Computed values

| formula | space group | functional | volume [Å³/atom] |
|---|---|---|---|
| cadmium manganese telluride (CdMnTe2) | Cmmm | DFT-PBE | 26 |